DFT results

compound	symmetry	system	method	remark	calculated surface gap [eV]
Ba2CoSi2O7	P-421m	(101) surface, ending in O (out of SiO3) over Ba, SiO2 (out of SiO3) and Co	r2SCAN+U	-	3.04
wolframite-type ScNbO<sub>4</sub>	-	(010) face, terminated by 2 O over Sc	DFT-r2SCAN	-	3.99
CuCrSe<sub>2</sub>	R3m	(11-20) face, terminated by CuCrSe<sub>2</sub> over CuCrSe<sub>2</sub>	DFT-r2SCAN	-	0.19
K<sub>4</sub>Ge(P<sub>2</sub>S<sub>6</sub>)<sub>2</sub>	C2/c	(110) face, terminated by S over K and 2 S	r2SCAN+rVV10	-	2.44
C<sub>4</sub>H<sub>6</sub>ClCuN<sub>10</sub>	P2/c	(010) face, terminated by Cl over a half layer of H and 2 C	r2SCAN+rVV10	-	0.45
orthorhombic CsCaI3	Pnma	(001) surface, ending in 2 I over I	r2SCAN+rVV10	-	4.08
RbTmS2	R-3m	(10-11) surface, ending in half a plane of Rb over S	r2SCAN+rVV10	4f levels left out	2.65
TeSeO<sub>4</sub>	Cc	(010) face, terminated by O over TeO<sub>2</sub>	DFT-r2SCAN	-	3.31
In<sub>2</sub>BP<sub>3</sub>O<sub>12</sub>	P6<sub>3</sub>/m	(10-11) face, terminated by a half layer of O over P	DFT-r2SCAN	-	1.88
ZnP<sub>4</sub>O<sub>11</sub>	P-1	(010) face, terminated by O over O, 2 O, P, PO, P and O	DFT-r2SCAN	-	3.12
Ba<sub>3</sub>CaSn<sub>2</sub>	Ibam	(110) face, terminated by a half layer of Ba over Ba	DFT-r2SCAN	-	0.10
MgSn2O3	Pnma	(001) surface, ending in Sn over O	DFT-r2SCAN	-	1.28
Tl<sub>2</sub>Au<sub>2</sub>P<sub>2</sub>Se<sub>6</sub>	C2/m	(100) face, terminated by Se over Tl	r2SCAN+rVV10	-	1.12
ZnSeO3	Pbca	(010) surface, ending in O over Se	DFT-r2SCAN	-	4.39
Ba<sub>3</sub>V<sub>2</sub>Se<sub>8</sub>	R-3m	(0001) face, terminated by Ba over 3 Se	r2SCAN+rVV10	-	0.97
SrCaMn<sub>2</sub>O<sub>6</sub>	Pmc2<sub>1</sub>	(010) face, terminated by 2 O over O	r2SCAN+U	-	1.01